First-principles data

| Compound | Space group | Case | Functional | Remark | E_f [eV] |
|---|---|---|---|---|---|
| Sr2GaTaO6 | Fm-3m | neutral Sr vacancy, 40-atom cell, from the pure elements | MACE-MPA-0 (machine-learned potential) | - | 7.26 |
| cubic Zr4Ni7Ge6 | Im-3m, cubic | neutral Zr vacancy defect, 34-atom supercell, referenced to the pure elements | PBEsol | - | 2.96 |
| Ca3AuAl3Ge2 | P31m | neutral Ge-on-Ca antisite, 27-atom cell, from the pure elements | r²SCAN | - | 2.79 |
| rhombohedral SrLaTeSe | R3m, rhombohedral | neutral Te vacancy defect, 28-atom supercell, referenced to the pure elements | r2SCAN+D3(BJ)-ATM | - | 4.57 |
| monoclinic Ga4AlAs2Sb3 | Cm, monoclinic | neutral Ga vacancy defect (next to 1 As and 3 Sb), 30-atom supercell, referenced to the pure elements | PET-MAD-S 1.6 (machine-learned potential) | - | 2.61 |
| monoclinic InGa3Al4As8 | Pm, monoclinic | neutral As vacancy defect (site 6 of 8), 64-atom supercell, referenced to the pure elements | r2SCAN+D4 | doubtful: it includes the strain energy of another functional's geometry | 4.70 |
| Sc3InGaN5 | R3m | neutral Sc vacancy (site 2 of 3), 40-atom cell, from the pure elements | PBEsol | - | 9.75 |
| rhombohedral Cd5Zn2S6Se | R3m, rhombohedral | neutral Zn vacancy defect (next to 1 S and 3 Se), 42-atom supercell, referenced to the pure elements | r2SCAN+rVV10 | doubtful: it includes the strain energy of another functional's geometry | 4.16 |
| trigonal SnSi5C2Ge4 | P3m1, trigonal | neutral Ge vacancy defect (site 3 of 4), 36-atom supercell, referenced to the pure elements | HSE06 | doubtful: it includes the strain energy of another functional's geometry | 2.68 |
| hexagonal ordered WSe1.5Te0.5 | P-6m2, hexagonal | neutral W vacancy defect (site 3 of 3), 36-atom supercell, referenced to the pure elements | vdW-DF2 | doubtful: it includes the strain energy of another functional's geometry | 3.26 |
| cubic Ti3In | Pm-3n, cubic | neutral antisite In on the Ti sublattice, 32-atom simulation cell, Ti-rich chemical potentials | HSE06 | doubtful: it includes the strain energy of another functional's geometry | 0.62 |
| trigonal SrH2S2 | P-3m1, trigonal | neutral Sr vacancy defect, 45-atom supercell, referenced to the pure elements | optB88-vdW | doubtful: it includes the strain energy of another functional's geometry | 7.80 |
| tetragonal Ca2Zn7Al | P-4m2, tetragonal | neutral Ca vacancy defect, 30-atom supercell, referenced to the pure elements | r²SCAN | - | 3.18 |
| tetragonal ordered Mo0.5W0.5O3 | P4mm, tetragonal | neutral interstitial F atom, 32-atom supercell, referenced to the pure elements | r²SCAN | - | 0.39 |
| ScAuOSe | P21 | neutral Se-on-Au antisite (2-fold site), 32-atom cell, from the pure elements | r²SCAN | doubtful: it includes the strain energy of another functional's geometry | 0.71 |
| tetragonal MgAgCu2 | I-4m2, tetragonal | neutral Ag vacancy defect, 32-atom supercell, referenced to the pure elements | PBEsol | - | 1.05 |
| zirconium carbosulfide MAX phase | - | neutral Zr vacancy defect, 32-atom supercell, referenced to the pure elements | vdW-DF-C09 | doubtful: it includes the strain energy of another functional's geometry | 5.25 |
| tetragonal ordered Sc3In0.5Ga0.5 | P4/mmm, tetragonal | neutral Ga vacancy defect, 32-atom supercell, referenced to the pure elements | HSE06 | doubtful: it includes the strain energy of another functional's geometry | 3.81 |
| InGa2Al3P6 | P-4m2 | neutral Ga interstitial, 24-atom cell, from the pure elements | HSE06 | doubtful: it includes the strain energy of another functional's geometry | 3.55 |
| tetragonal ScPd2Ag | P4/mmm, tetragonal | neutral Sc vacancy defect, 32-atom supercell, referenced to the pure elements | SevenNet-0 (machine-learned potential) | - | 3.38 |
| Sr2MgAu3Al4 | P-4m2 | neutral Al vacancy (site 2 of 3), 30-atom cell, from the pure elements | r²SCAN | - | 1.53 |
| rhombohedral PdNi3GeSi3 | R3, rhombohedral | neutral Ni vacancy defect, 32-atom supercell, referenced to the pure elements | r2SCAN-L | doubtful: it includes the strain energy of another functional's geometry | 0.43 |
| tetragonal AgIn4 | I4/mmm, tetragonal | neutral interstitial C atom, 25-atom simulation cell, Ag-rich chemical potentials | r²SCAN | - | 2.94 |
| rhombohedral AgNiTe2 | R-3m, rhombohedral | neutral Te vacancy defect, 28-atom supercell, referenced to the pure elements | r²SCAN | - | 1.04 |